Crystal, Symmetry, Method, Configurational energy (P-3m1 ordering taken as zero) [meV/atom]
Zr2CN, P3m1, PET-OMAD-S (machine-learned potential), -22.95